Within PBE, the scandium indium nitride Sc2InN3 (space group P-3m1) is found to have a mean atomic volume of 12.0 Å³ per atom.

GaAl2PAs2 (space group P3m1) (-1% uniaxial strain along [0001]) was studied in PBE, where its mean atomic volume equals 22.6 Å³ per atom.

the barium tantalum titanium oxide Ba3TaTi2O9 (space group P4/mmm) (-4.5% uniaxial strain along [100]) was studied in PBE, where its mean atomic volume equals 13.3 Å³ per atom.

K2PbGeO4 (space group C2) was studied in r2SCAN, where its mean atomic volume equals 17.6 Å³ per atom.